Computed values

| Formula | System | Method | Length of the In–N bond to the leaving group [Å] |
|---|---|---|---|
| the intermediate in the aqueous cleavage of the In-N bond of In(NH2)2(NH3)-NHIn(NH2)2(NH3) (a cluster model of InN) by HF with H3O⁺ | 3 further explicit waters, etchant at 1 mol/L, its parts already together, a path on which the metal first binds the new group; at this point: with the bond whole and a new group other than water on the metal | B3LYP-D4/C-PCM | 2.211 |